Calculated properties

Crystal & Space group & Functional & Formation energy [eV/atom] \\
\hline
trigonal Ba$_{2}$SrZr$_{2}$SnO$_{9}$ & P-3m1 & DFT-r2SCAN & -3.27 \\